Calculated properties

- α-IrV (space group Cmmm, No. 65), uniaxial strain ∥ [100]: -1%: revTPSS calculated bandgap energy 0.00 eV
- L12 Pt3Ag (space group Pm-3m), +0.8% uniaxial strain along [001]: DFT-HSE06 calculated bandgap energy 0.00 eV
- rhombohedral NaRuF₆ (space group R3̄), +1% (0001) biaxial strain: DFT (LDA) calculated bandgap energy 0.91 eV
- Pt<sub>5</sub>ZnP (space group P4/mmm, No. 123): r²SCAN+SOC calculated bandgap energy 0.00 eV
- PbAg<sub>2</sub>SrCl<sub>6</sub> (space group R-3, No. 148), P = 3 GPa: DFT-HSE06 calculated bandgap energy 4.39 eV
- HgAg<sub>2</sub>SiSe<sub>4</sub> (space group Pmn2<sub>1</sub>, No. 31): DFT-HSE06 calculated bandgap energy 1.04 eV
- CaSr<sub>2</sub>BaSe<sub>4</sub> (space group P2/m, No. 10): DFT-HSE06 calculated bandgap energy 2.97 eV
- Sr<sub>4</sub>Rb<sub>3</sub>KAs<sub>4</sub> (space group I4mm, No. 107): r²SCAN+SOC calculated bandgap energy 1.27 eV
- Mg2SiO4 (space group Cmc21), +2.4% biaxial strain in the (001) plane, other dimensions held: HSE12 calculated bandgap energy 6.74 eV [observed: unstrained Mg2SiO4 (forsterite, Pnma): band gap = 7.8 eV]
- Ca<sub>3</sub>As<sub>2</sub> (space group P-3m1, No. 164): M08-HX calculated bandgap energy 3.28 eV
- MgCs<sub>2</sub>BrClI<sub>2</sub> (space group Immm, No. 71): DFT (LDA) calculated bandgap energy 3.29 eV
- Cd<sub>4</sub>Hg<sub>2</sub>SeTe<sub>5</sub> (space group P3m1, No. 156): DFT-r2SCAN calculated bandgap energy 0.33 eV